Computed values

compound	symmetry	system	method	remark	result
Cd1 Se1 Sn1 Te1	No. 31	-	LDA	-	formation energy per atom -0.32 eV atom⁻¹
Sr2IrRuFe2Sn4	C222	-	HSE06	-	computed energy band gap 0.00 eV
indium aluminum phosphide (In2Al3P5)	No. 119	on the lattice of In2Al3As5	LDA	-	computed direct band gap 1.232 eV
Cd2ZnSe3	Cmc21	-	PBEsol	without LO-TO splitting	highest-frequency Γ mode without LO–TO splitting 218 cm^-1
beta-SeO2	-	+0.8% biaxial strain in the (001) plane	rVV10	-	computed direct band gap 3.413 eV
titanium zinc nitride (Ti2ZnN)	No. 166	-	PBEsol	-	volume per atom 12.7 Å³ per atom
Ta2Ru3Al intermetallic	No. 123	-	mBEEF	-	formation energy per atom -0.64 eV atom⁻¹
Hf2TaN3	C2/m	-	r2SCAN	-	volume per atom 11.3 Å³ per atom
gallium aluminum nitride (Ga3AlN4)	No. 121	+2.4% biaxial strain in the (001) plane	PBEsol	-	energy relative to the unstrained structure 9.677 meV/atom; mean biaxial stress (tension positive) 5.760 GPa
W6AlGe	Pm-3	-	HSE06	without LO-TO splitting	highest-frequency Γ mode without LO–TO splitting 355 cm^-1
nickel copper antimonide (NiCuSb2)	No. 164	+2% biaxial strain in the (11-20) plane	HSEsol	-	mean density of states in a window of roughly ±0.2 eV centred on EF 0.272 states/eV per atom; Fermi velocity averaged over the Fermi surface 9.483 10⁵ m/s; energy relative to the unstrained structure 7.254 meV/atom; mean biaxial stress (tension positive) 3.054 GPa
indium gallium phosphide (In2GaP3)	No. 119	-	PBEsol	without LO-TO splitting	highest-frequency Γ mode without LO–TO splitting 342 cm^-1
MgSiO3 post-perovskite	-	+2.25% shear strain between [010] and [100]	rigid-ion Morse (force field)	-	energy relative to the unstrained structure 0.486 meV/atom; τ_shear 0.797 GPa
Cd4 S3 Se1	No. 38	-	WC	doubtful: it includes the strain energy of another functional's geometry	ΔE_mix vs. P42/mnm CdS and P42/mnm CdSe 4.615 meV/atom
Br5 Cs2 I1 Zr1	No. 107	-0.8% biaxial strain in the (100) plane	HSE06	-	computed energy band gap 3.33 eV
Br3 Cl1 V1	No. 31	at 1 GPa	rVV10	-	mean density of states in a window of roughly ±0.2 eV centred on EF 0.895 states/eV per atom; spin polarization near the Fermi level 100 %; highest spin magnetic moment among all atomic sites 0.933 μB
ScZrCoZn intermetallic	No. 99	+3% shear strain between [001] and [100]	LDA	-	computed energy band gap 0.00 eV
B2 IrAl	-	-2.25% uniaxial strain along [001]	r2SCAN-L	-	mean density of states in a window of roughly ±0.2 eV centred on EF 0.380 states/eV per atom; Fermi velocity averaged over the Fermi surface 3.139 10⁵ m/s; energy relative to the unstrained structure 6.575 meV/atom; stress along the uniaxial loading direction (positive for tension) -6.832 GPa
AlTiPt6	P4/mmm	-	r2SCAN	-	formation energy per atom -0.85 eV atom⁻¹
Mg4Sc4CoNi intermetallic	No. 65	-	PBEsol+SOC	-	total magnetic moment per atom 0.03 Bohr magnetons per atom
As2 In3 N1	No. 36	-	MACE-MPA-0 (machine-learned potential)	-	max. Γ phonon freq. (computed cell) 437.4 cm^-1; ΔE_mix vs. P63mc InN and P63mc InAs 52.79 meV/atom
Ba1 Ge2 Pt1 Sb1	No. 42	-	PET-OMAD-S (machine-learned potential)	-	volume per atom 23.1 Å³ per atom
HfTaAl4 intermetallic	No. 216	-	SCAN	-	mean density of states in a window of roughly ±0.2 eV centred on EF 0.430 states/eV per atom
NiAs-type IrSn	No. 194	+1.5% biaxial strain in the (11-20) plane, other dimensions held	r2SCAN	-	lowest zone-center optical phonon frequency (negative if imaginary) 92.94 cm^-1
strontium aluminum carbide (SrAl2C2)	No. 164	+1% biaxial strain in the (0001) plane	PBEsol	-	computed direct band gap 1.336 eV
quaternary Heusler MnFeCoSi	-	-	PBEsol	-	lowest zone-center optical phonon frequency (negative if imaginary) 262.2 cm^-1
Cd1 In2 S1 Se2 Te1	No. 1	-	r2SCAN	-	theoretical density 5.149 g cm⁻³; mean distance to the closest neighbouring atom 2.580 Å; lattice parameter along the a axis 5.979 Å; cell length b 6.017 Å; c 7.164 Å; average distance between S and its 3 nearest neighbours 2.520 Å
cobalt hafnium silicide (Co2HfSi2)	No. 139	-3% biaxial strain in the (100) plane	r2SCAN	-	total EPC strength λ 0.221; electronic mean free path at room temperature 11.50 nm
Ga5 In1 N1 P1 Sb4	No. 25	-	HSE06	-	formation energy per atom -0.17 eV atom⁻¹
indium tantalum oxide (InTaO4)	No. 65	+2% uniaxial strain along [100], other dimensions held	DD-RSH-CAM	-	computed direct band gap 4.878 eV
Na2La4Ta2S11O	P1	-	r2SCAN+D3(BJ)	-	average ε∞ 6.881; isotropically averaged refractive index n(λ → ∞) 2.623
TiPtNiZn	I-4m2	-	PBEsol	-	lowest zone-center optical phonon frequency (negative if imaginary) 142.2 cm^-1